{"compound": "CrPtTe2", "space_group": "P-3m1", "system": "(11-20) surface, 6.2 Å film", "method": "LDA", "remark": "doubtful", "spin polarization near the Fermi level [%]": -22.55}
{"compound": "O'3-NaNiO2", "space_group": "C2/m", "method": "PBEsol", "remark": "doubtful: the average over energy may be far from the value at the Fermi level itself, and can even change the other way", "spin polarization near the Fermi level [%]": 85.42}
{"compound": "Co-Ag compound CoAg", "space_group": "P-6m2", "system": "(11-20) surface plane, slab thickness = 8.1 Å", "method": "PBE", "spin polarization near the Fermi level [%]": -62.55, "largest on-site spin moment [μB]": 1.841}
{"compound": "VSnSeS3", "system": "sheet", "method": "PBEsol", "spin polarization near the Fermi level [%]": 37.79, "largest on-site spin moment [μB]": 0.694}
{"compound": "Ni", "system": "(001) surface plane, slab thickness = 10.6 Å", "method": "r²SCAN", "spin polarization near the Fermi level [%]": -77.21, "largest on-site spin moment [μB]": 0.880}
{"compound": "Al", "system": "(311) slab, thickness ~11 Å, Ti replacing the outermost Al atoms", "method": "PBEsol", "spin polarization near the Fermi level [%]": 32.76, "largest on-site spin moment [μB]": 0.591}
{"compound": "Fe2CoPd", "space_group": "P4/mmm", "system": "(110) surface, 5.7 Å film", "method": "PBEsol", "remark": "doubtful", "spin polarization near the Fermi level [%]": -59.39}
{"compound": "niobium tungsten vanadium oxide Nb2WVO8", "space_group": "Cmm2", "system": "(010) surface plane, slab thickness = 6.8 Å", "method": "PBEsol", "remark": "not the ground state", "spin polarization near the Fermi level [%]": -22.09, "largest on-site spin moment [μB]": 1.263}
{"compound": "manganese telluride MnTe", "space_group": "P63/mmc", "system": "(11-20) surface plane, slab thickness = 8.1 Å", "method": "LDA", "spin polarization near the Fermi level [%]": -36.09, "largest on-site spin moment [μB]": 2.691}
{"compound": "CoCu3Al2", "space_group": "R-3m", "system": "(11-20) surface, 5.8 Å film", "method": "PBEsol", "remark": "doubtful", "spin polarization near the Fermi level [%]": -50.56}
{"compound": "cobalt nickel silicide CoNiSi2", "space_group": "Pmm2", "system": "(110) surface plane, slab thickness = 8.7 Å", "method": "PBE", "remark": "doubtful", "spin polarization near the Fermi level [%]": -8.97}
{"compound": "VSnSe4", "space_group": "C2/m", "system": "sheet, 2 layers", "method": "PBE+D3(BJ)", "remark": "doubtful", "spin polarization near the Fermi level [%]": 46.58}